| compound | symmetry | case | method | remark | result | experiment |
|---|---|---|---|---|---|---|
| Hf2Cr3Fe | R-3m | - | r²SCAN | - | density 10.94 g/cm³; mean distance to the nearest neighbour 2.599 Å; lattice constant a 4.888 Å; lattice constant c 12.52 Å; mean distance from the Cr site to its 6 nearest neighbours 2.469 Å | - |
| CrCaBr6 | No. 148 | - | r²SCAN | - | density 4.121 g/cm³; mean distance to the nearest neighbour 2.549 Å; lattice constant c 17.81 Å; mean distance from the Br site to its first shell of neighbours 2.497 Å | - |
| perovskite-type Mn4C | Pm-3m | +3.6% uniaxial strain along [001] | GGA-PBEsol | doubtful | density 7.266 g/cm³; mean distance to the nearest neighbour 2.022 Å; shortest distance from C to its first shell of neighbours 1.853 Å; longest distance from C to its first shell of neighbours 1.927 Å; mean transverse strain -0.373 % | - |
| Cu7Cr3 | No. 12 | - | r²SCAN | not the ground state | density 8.290 g/cm³; mean distance to the nearest neighbour 2.410 Å; lattice constant a 15.34 Å; lattice constant b 2.873 Å; lattice constant c 5.521 Å; β of the conventional cell 98.44 ° | - |
| Cu3AsS3Se | Aem2 | - | r²SCAN | - | density 4.844 g/cm³; mean distance to the nearest neighbour 2.278 Å; lattice constant a 7.575 Å; lattice constant b 7.505 Å; lattice constant c 10.63 Å | - |
| MgCd3Zn6S10 | Pm | - | HSE | - | density 4.085 g/cm³; mean distance to the nearest neighbour 2.380 Å; lattice constant a 6.822 Å; lattice constant b 3.942 Å; lattice constant c 16.40 Å; β of the conventional cell 97.99 ° | - |
| ordered Cd0.6Hg0.4Se | No. 44 | - | r²SCAN | - | density 6.441 g/cm³; mean distance to the nearest neighbour 2.662 Å; lattice constant a 4.361 Å; lattice constant b 21.76 Å; lattice constant c 6.158 Å; mean distance from the Se site to its 4 nearest neighbours 2.667 Å | - |
| Au4Mn | No. 12 | - | GGA-PBEsol | not the ground state | density 17.03 g/cm³; mean distance to the nearest neighbour 2.813 Å; lattice constant a 9.075 Å; lattice constant b 3.964 Å; lattice constant c 6.433 Å; β of the conventional cell 134.8 ° | Au4Mn (ordered tetragonal, I4/m): density = 16.7 g/cm³ |
| MgO | No. 156 | - | r²SCAN | - | density 2.832 g/cm³; mean distance to the nearest neighbour 1.971 Å; lattice constant a 3.238 Å; lattice constant c 13.02 Å; mean distance from the Mg site to its 4 nearest neighbours 1.973 Å | MgO (Fm-3m): density = 3.5 g/cm³ (theoretical density) |
| fcc Ir | No. 225 | - | GGA-PBEsol | - | density 22.67 g/cm³; mean distance to the nearest neighbour 2.710 Å; lattice constant a 3.833 Å; mean distance from the Ir site to its 12 nearest neighbours 2.710 Å | density = 22.4 g/cm³ (298 K, rounded value), a = 3.839 Å (293 K) |
| Al3B5Sb5As3 | P3m1 | - | r²SCAN | - | density 4.981 g/cm³; mean distance to the nearest neighbour 2.274 Å; lattice constant a 3.795 Å; lattice constant c 25.89 Å | - |
| CaMg2CdTe3Se | Cmcm | - | HSE | - | density 5.109 g/cm³; mean distance to the nearest neighbour 2.912 Å; lattice constant a 11.94 Å; lattice constant b 8.498 Å; lattice constant c 8.493 Å | - |
| Ca2Ir3As4 | P4mm | - | r²SCAN | - | density 9.247 g/cm³; mean distance to the nearest neighbour 2.596 Å; lattice constant a 4.148 Å; lattice constant c 9.983 Å; mean distance from the Ir site to its first shell of neighbours 2.479 Å | - |
| Ag2BaSiTe3Se | No. 35 | - | HSE | - | density 5.632 g/cm³; mean distance to the nearest neighbour 2.668 Å; lattice constant a 10.43 Å; lattice constant b 10.70 Å; lattice constant c 8.910 Å; mean distance from the Te site to its first shell of neighbours 2.504 Å | - |
| Pb2TeSe6 | No. 12 | - | r²SCAN+rVV10 | - | density 6.752 g/cm³; mean distance to the nearest neighbour 2.710 Å; lattice constant a 13.81 Å; lattice constant b 4.014 Å; lattice constant c 9.011 Å; β of the conventional cell 90.05 ° | - |
| Sn2La2O7 pyrochlore | - | under uniaxial strain of +3% in the [110] direction | HSE | - | density 6.707 g/cm³; mean distance to the nearest neighbour 2.143 Å; shortest distance from Sn to its first shell of neighbours 2.064 Å; longest distance from Sn to its first shell of neighbours 2.126 Å; mean transverse strain -0.828 % | - |
| NiAs-type ScTe | - | under uniaxial strain of -2.4% in the [11-20] direction | r²SCAN | - | density 5.627 g/cm³; mean distance to the nearest neighbour 2.939 Å; shortest distance from Sc to its first shell of neighbours 2.939 Å; longest distance from Sc to its first shell of neighbours 2.953 Å; mean transverse strain 0.671 % | unstrained ScTe (hexagonal, P63/mmc): density = 5.65 g/cm³ (298 K) |
| Os3Cr | No. 59 | - | GGA-PBEsol | - | density 19.43 g/cm³; mean distance to the nearest neighbour 2.617 Å; lattice constant a 4.247 Å; lattice constant b 5.376 Å; lattice constant c 4.661 Å; mean distance from the Os site to its 12 nearest neighbours 2.661 Å | - |
| ordered Pb3Zn2Se2Te0.5S2.5 | No. 6 | - | r²SCAN | - | density 6.634 g/cm³; mean distance to the nearest neighbour 2.641 Å; lattice constant a 7.124 Å; lattice constant b 4.117 Å; lattice constant c 17.99 Å; β of the conventional cell 90.04 ° | - |
| ScYCs2Te4 | No. 164 | - | HSE | - | density 5.006 g/cm³; mean distance to the nearest neighbour 3.226 Å; lattice constant a 4.442 Å; lattice constant c 17.66 Å; mean distance from the Te site to its 3 nearest neighbours 3.043 Å | - |
| NbHf3N | No. 221 | - | r²SCAN | - | density 12.22 g/cm³; mean distance to the nearest neighbour 2.402 Å; lattice constant a 4.436 Å; mean distance from the Nb site to its 12 nearest neighbours 3.137 Å | - |
| CaNi2Pd2In6 | Amm2 | - | r²SCAN | - | density 8.115 g/cm³; mean distance to the nearest neighbour 2.716 Å; lattice constant a 4.259 Å; lattice constant b 7.630 Å; lattice constant c 13.34 Å; mean distance from the In site to its first shell of neighbours 2.989 Å | - |
| FePS4 | C2/m | - | r²SCAN+rVV10 | - | density 3.431 g/cm³; mean distance to the nearest neighbour 2.244 Å; lattice constant a 11.49 Å; lattice constant b 3.219 Å; lattice constant c 5.711 Å; β of the conventional cell 99.84 ° | - |
| C12H4F4Br2O2 | No. 2 | - | r²SCAN+D3(BJ) | - | density 2.241 g/cm³; mean distance to the nearest neighbour 1.282 Å; lattice constant a 5.699 Å; lattice constant b 5.878 Å; lattice constant c 9.494 Å; mean distance from the Br site to its first shell of neighbours 1.873 Å | - |
| Pt2HgSn4 | R-3m | - | r²SCAN | - | density 10.80 g/cm³; mean distance to the nearest neighbour 2.787 Å; lattice constant a 4.518 Å; mean distance from the Hg site to its 8 nearest neighbours 3.041 Å | - |
| Pt2VSSe5 | No. 156 | antiferromagnetic order between adjacent (10-10) planes | rVV10 | - | density 7.536 g/cm³; mean distance to the nearest neighbour 2.532 Å | - |
| Sc2InGaO6 | R-3 | R-3 order with 33% unlike pairs | r²SCAN | - | density 4.968 g/cm³; mean distance to the nearest neighbour 2.010 Å; lattice constant a 5.322 Å; lattice constant c 30.28 Å | - |
| CrHfCa3O7 | No. 107 | - | r²SCAN | - | density 5.047 g/cm³; mean distance to the nearest neighbour 2.047 Å; lattice constant a 3.947 Å; lattice constant c 19.54 Å; mean distance from the Cr site to its 6 nearest neighbours 1.935 Å | - |
| Ag2TeCl6 | R-3 | R3 order with 67% unlike pairs | r²SCAN+D3(BJ) | - | density 4.112 g/cm³; mean distance to the nearest neighbour 2.579 Å | - |
| Sn3TiSSe7 | No. 6 | - | r²SCAN+D3(BJ) | - | density 5.495 g/cm³; mean distance to the nearest neighbour 2.621 Å; lattice constant a 6.556 Å; lattice constant b 3.748 Å; lattice constant c 12.34 Å; β of the conventional cell 99.85 ° | - |
| Sn3SeTe2 | No. 164 | - | r²SCAN | - | density 6.258 g/cm³; mean distance to the nearest neighbour 3.104 Å; lattice constant a 4.424 Å; lattice constant c 10.81 Å; mean distance from the Sn site to its first shell of neighbours 3.118 Å | - |
| Cu7Ag | No. 187 | - | r²SCAN | - | density 8.499 g/cm³; mean distance to the nearest neighbour 2.371 Å; lattice constant a 4.119 Å; lattice constant c 7.349 Å; mean distance from the Ag site to its 11 nearest neighbours 2.575 Å | - |